DFT results

1. AlTi2C MAX phase: r²SCAN+D3 (remark: the same as without the splitting, since it is a metal in r²SCAN+D3) highest Γ-point phonon frequency including LO-TO splitting 661 cm^-1
2. B1 AgF: SCAN (remark: the same as without the splitting, since it is a metal in SCAN) highest Γ-point phonon frequency including LO-TO splitting 192 cm^-1 [lab value: zone-centre LO phonon = 9.6 THz (NaCl structure)]
3. rocksalt LiCl in #225: RPBE highest Γ-point phonon frequency including LO-TO splitting 368 cm^-1, longitudinal optical phonon frequency at the Γ point 368 cm^-1 [lab value: zone-centre LO phonon = 398 cm⁻¹ (derived from TO frequency and measured dielectric constants, Lyddane-Sachs-Teller relation)]
4. diamond-cubic Ge: PBE (remark: the same as without the splitting, since it has no polar mode) highest Γ-point phonon frequency including LO-TO splitting 272 cm^-1 [lab value: zone-centre LO phonon = 300 cm⁻¹ (298 K, Raman)]
5. orthorhombic PdSe2: LDA (remark: the same as without the splitting, since it is a metal in LDA) highest Γ-point phonon frequency including LO-TO splitting 195 cm^-1
6. ε-FeSi in P213: r²SCAN+D4 (remark: with PBEsol+U's ε∞) highest Γ-point phonon frequency including LO-TO splitting 516 cm^-1
7. zircon-type VNdO4: revPBE highest Γ-point phonon frequency including LO-TO splitting 901 cm^-1
8. Ag2WO4 in Pnn2: revPBE+D3 highest Γ-point phonon frequency including LO-TO splitting 860 cm^-1
9. diamond cubic Si in Fd-3m: RPBE highest Γ-point phonon frequency including LO-TO splitting 499 cm^-1 [lab value: zone-centre LO phonon = 15.53 THz (diamond)]
10. TiS3 in #11: r²SCAN+D3 highest Γ-point phonon frequency including LO-TO splitting 573 cm^-1
11. wolframite-type WMnO4: revPBE highest Γ-point phonon frequency including LO-TO splitting 804 cm^-1
12. inverse spinel Fe2NiO4 in #74: r²SCAN+U, harmonic (remark: with Born charges and ε∞ in PBEsol+U) highest Γ-point phonon frequency including LO-TO splitting 701 cm^-1
13. TbMnO3 in Pnma: LDA (remark: the same as without the splitting, since it is a metal in LDA) highest Γ-point phonon frequency including LO-TO splitting 617 cm^-1
14. rocksalt EuS in #225: r2SCAN (remark: the same as without the splitting, since it is a metal in r²SCAN) highest Γ-point phonon frequency including LO-TO splitting 196 cm^-1 [lab value: zone-centre LO phonon = 33 meV (approximate value)]
15. cubic double perovskite WMgBa2O6: PBE highest Γ-point phonon frequency including LO-TO splitting 778 cm^-1
16. tellurobismuthite (Bi2Te3): BLYP (remark: it relaxed far from the starting structure) highest Γ-point phonon frequency including LO-TO splitting 130 cm^-1
17. 1T-TiSe2: LDA (remark: the same as without the splitting, since it is a metal in LDA) highest Γ-point phonon frequency including LO-TO splitting 316 cm^-1
18. stibnite (Sb2S3): r²SCAN+D3 highest Γ-point phonon frequency including LO-TO splitting 347 cm^-1
19. AlTi3C2 MAX phase: BLYP (remark: the same as without the splitting, since it is a metal in BLYP) highest Γ-point phonon frequency including LO-TO splitting 628 cm^-1
20. LiH in Fm-3m: r2SCAN highest Γ-point phonon frequency including LO-TO splitting 1123 cm^-1, longitudinal optical phonon frequency at the Γ point 1123 cm^-1 [lab value: zone-centre LO phonon = 1114 cm⁻¹]
21. B2 CsBr: HSE06 highest Γ-point phonon frequency including LO-TO splitting 104 cm^-1, longitudinal optical phonon frequency at the Γ point 104 cm^-1 [lab value: zone-centre LO phonon = 116 cm⁻¹]
22. NaNO2 in Imm2: revPBE highest Γ-point phonon frequency including LO-TO splitting 1302 cm^-1
23. Cs2SO4 in Pnma: HSEsol highest Γ-point phonon frequency including LO-TO splitting 1198 cm^-1
24. cubic SiP2O7 in #205: RPBE highest Γ-point phonon frequency including LO-TO splitting 1285 cm^-1